First-principles data

## TiNb2TaSi4 (Pmm2), neutral Ti vacancy, 32-atom cell, from the pure elements
MACE-MPA-0 (machine-learned potential) results
remark: doubtful: it relaxed to a cell whose proportions differ from the given one's by over 8%
energy of formation: 1.74 eV

## trigonal Ge₄SnC₃ (P3m1), neutral Sn vacancy (V_Sn), 32-atom cell, from the pure elements
PBE results
remark: doubtful
energy of formation: 3.15 eV

## monoclinic Pb₃Se₂Te (C2/m), (010) slab, 6.7 Å film
PBE results
vacuum work function: 4.45 eV

## tetragonal BAlN₂ (P4̄m2), Si dopant on an Al site (Si_Al), under -1% of biaxial strain in the (001) plane (on the ordered crystal's own axes), 1 in 8
PBE results
remark: doubtful: it includes the strain energy of another functional's geometry
substitution energy: 2.03 eV

## orthorhombic NbMo₃Se₈ (Imm2), Bi dopant on a Mo site (Bi_Mo) (site 2 of 2), 1 in 6
r2SCAN+rVV10 results
remark: doubtful: the average over energy may be far from the value at the Fermi level itself, and can even change the other way
mean density of states in a window of roughly ±0.4 eV centred on E_F: 0.277 states/eV per atom

## cubic ordered Al₀.₂₅In₀.₇₅P (P4̄3m), neutral P vacancy (V_P), 32-atom cell, from the pure elements
PBEsol results
energy of formation: 2.94 eV

## WMoS2Se2 (Cm), sheet, 2 layers
GLLB-SC results
hole effective mass m_h* harmonically averaged over directions: 1.359 m_0

## wurtzite ZnS, (101̄0) slab, 13.1 Å film
r²SCAN results
ionisation energy: 6.22 eV
experimental value: ZnS (phase not stated): ionisation energy 7.5 eV

## Li2TaNbO6 (R3), neutral O vacancy (site 2 of 2), 40-atom cell, from the pure elements
revPBE results
remark: doubtful: it includes the strain energy of another functional's geometry
energy of formation: 5.96 eV

## rhombohedral ordered In₀.₅Ga₀.₅N (R3̄m), (010) slab, 7.9 Å film
PBE results
specific surface energy: 1.38 J m-2

## rhombohedral ordered In₀.₅Ga₀.₅S₀.₅Se₀.₅ (R3m), ultrathin sheet, 3 layers
HSE06@PBE results
calculated minimum vertical band gap: 1.563 eV

## Ge2Sb2S5 (P-3m1), sheet, 2 layers
HSE06@PBE results
calculated bandgap: 0.81 eV

## 3C-SiC (F-43m)
PBEsol+D3 results
remark: doubtful: it includes the strain energy of another functional's geometry
formation enthalpy: -0.26 eV per atom
experimental value: formation enthalpy -65.3 kJ/mol (β, cubic, 298 K)

## TaMo3S6Se2 (Imm2), neutral Se vacancy, 24-atom cell
GFN1-xTB (tight binding) results
mean density of states in a window of roughly ±0.4 eV centred on E_F: 0.373 states/eV per atom

## monoclinic W₂MoS₃Se₃ (Cm), ultrathin sheet, 1 layer
PBE+D3(BJ) results
calculated minimum vertical band gap: 1.688 eV

## monoclinic ordered Ga₀.₄Al₀.₆P (Cm), (010) slab, 7.7 Å film
r²SCAN results
calculated bandgap: 1.67 eV